First-principles data

* a-InGaZnO4 terminated by OH at an areal density of 6.9 nm⁻², band of the skeletal bend at Al bonded to four O (mixed with the Ga-O stretch of O bonded to Al, Ga and Zn; the higher in wavenumber of 2 such; one mode per cell) at the reacting site after the step O-AlMe(OiPr)* + H2O → O-Al(OH)(OiPr)* + CH4 (earlier: AlMe2(OiPr) monomer binds at O-H and loses Me as CH4), A_cell = 1.2 nm²: PBEsol (remark: not checked against measurements; one small patch, and a learned potential made the glass; the product may have lower forms; less sure, as it couples to atoms that were held; rough, from few k-points) in-plane infrared intensity Ix + Iy per cell 58 km/mol
* low-cristobalite SiO2(101) (single-silanol coverage: 4.9 nm⁻²), band of the bend of OH bonded to Hf and Si (mixed with the Si-O stretch of OH bonded to Si; bend of OH bonded to Si; the higher in wavenumber of 2 such; 2 modes per cell) at the reacting site before the step Hf-O-H* + SiH(NMe2)3 → Hf-O-SiH(NMe2)2* + HNMe2 (earlier: HfCl4 binds at O-H and loses Cl as HCl, then H2O replaces the grafted group's Cl with OH, releasing HCl (three times)), A_cell = 1.6 nm²: PBEsol (remark: not checked against measurements; rough, from few k-points) in-plane infrared intensity Ix + Iy per cell 430 km/mol
* hydroxylated α-Al2O3(0001), with 15.3 bridging OH per nm², band of the antisymmetric Si-C stretch of CH3 bonded to Si (mixed with the Al-O stretch of OH bonded to two Al; 2 modes per cell) at the reacting site before the step O-SiMe3* + Al2Me6 → O-Al2Me5* + SiMe4 (earlier: SiMe3(NMe2) binds at O-H and loses NMe2 as HNMe2), 1.4 nm² cell: r2SCAN+rVV10 (remark: not checked against measurements) IR intensity per cell with the field normal to the surface 18 km/mol
* Ru(0001) (clean), band of the torsion of CH3 bonded to N (the lower in wavenumber of 2 such; 2 modes per cell) at the reacting site after the step Ta(NMe2)5 → Ta(NMe2)4* + NMe2*, A_cell = 1.0 nm²: PBEsol (remark: not checked against measurements; another conformer than in r2SCAN+rVV10; the product may have lower forms) IR intensity per cell with the field normal to the surface 1.3 km/mol
* Si(001)-(2×1) surface terminated with chlorine except at the reaction site, band of the Si-Cl stretch of Cl bonded to Si (one mode per cell) at the reacting site after the step SiHCl3(g) → SiHCl2* + Cl* (at the two atoms of one dimer (bare Si and bare Si)), A_cell = 2.4 nm²: rev-vdW-DF2 (remark: not checked against measurements; the product may have lower forms) IR intensity per cell with the field normal to the surface 0.6 km/mol
* Mo(110) (clean), band of the wag of NH2 bonded to Mo and N (one mode per cell) at the reacting site after the step N2H4 → NHNH2* + H* (N2H4 dissociates at a bond to H), A_cell = 1.1 nm²: r2SCAN+rVV10 (remark: not checked against measurements; the product may have lower forms) IR intensity per cell with the field normal to the surface 22 km/mol
* aminated monoclinic HfO2(001) with 3.8 bridging NH2 and 3.8 bridging OH per nm², band of the wag of NH2 bonded to two Hf (mixed with the twist of NH2 bonded to two Hf; 2 modes per cell) at the reacting site before the step N-H* + MoO2Cl2 → N-MoO2Cl* + HCl, A_cell = 1.1 nm²: PBEsol (remark: not checked against measurements) IR intensity per cell with the field normal to the surface 2.7 km/mol
* fully H-covered Ge(111) surface (one terminal H per first-layer Ge), band of the Mo-Cl stretch of Cl bonded to Mo (mixed with the skeletal bend at Mo bonded to Cl, Ge and two O; one mode per cell) at the reacting site after the step Ge-H* + MoO2Cl2 → Ge-MoO2Cl* + HCl, A_cell = 1.2 nm²: PBEsol (remark: not checked against measurements; the product may have lower forms) IR intensity per cell with the field normal to the surface 15 km/mol
* Rh(111) (clean), band of the bend of SiH bonded to three Rh (2 modes per cell) at the reacting site before the step SiH3* → SiH2* + H* (earlier: SiH4 dissociates at its bond to H), A_cell = 1.0 nm²: PBEsol (remark: not checked against measurements; two H had left the Si atom beforehand, which the equation doesn't show) IR intensity per cell with the field normal to the surface 0.0 km/mol
* β-Si3N4(0001) surface terminated with 6.0 NH2 and 6.0 NH per nm², band of the N-H stretch of weakly hydrogen-bonded NH bonded to two Si (one mode per cell) at the reacting site after the step N-H* + HfCl4 → N-HfCl3* + HCl, A_cell = 1.5 nm²: r2SCAN+rVV10 (remark: not checked against measurements; the product may have lower forms) IR intensity per cell with the field normal to the surface 13 km/mol
* hydroxylated hexagonal La2O3(0001) surface with 10.0 OH/nm², band of the O-H stretch of OH bonded to three La (the lower in wavenumber of 2 such; one mode per cell) at the reacting site before the step O-H* + O-HfCl3* → (O)2HfCl2* + HCl (earlier: HfCl4 binds at O-H and loses Cl as HCl), A_cell = 1.2 nm²: PBEsol (remark: not checked against measurements; one of several forms of this termination) IR intensity per cell with the field normal to the surface 17 km/mol
* H2S-covered zinc-blende ZnS(110) (one molecule per topmost Zn, degree of dissociation into SH and H equal to 1/3), band of the wag of SH2 bonded to Zn (the highest in wavenumber of 3 such; one mode per cell) at the reacting site after the step S-H* + MoO2Cl2 → S-MoO2Cl* + HCl, A_cell = 1.2 nm²: PBEsol (remark: not checked against measurements; the product may have lower forms; rough, from few k-points) in-plane infrared intensity Ix + Iy per cell 1.5 km/mol